Calculated properties

With r2SCAN, we obtain for silicon dioxide (#1) (uniaxial ε_[100] = +2%, ε_⊥ = 0) (remark: doubtful) a harmonic mean of the directional hole effective masses of 4.595 m0.